Calculated properties

Calculations on an O atom (bonded to 1 In and 3 Ga at 1.86 to 2.62 Å) in a-InGaZnO4 model prepared by cooling at 270 K/ps (defect-free, quenched sample 4) with r²SCAN with semicore states (remark: such values missed their lab check; a learned potential made the glass; the sign means little, as η is near 1) yield a quadrupole coupling C_Q of ¹⁷O of -3.46 MHz.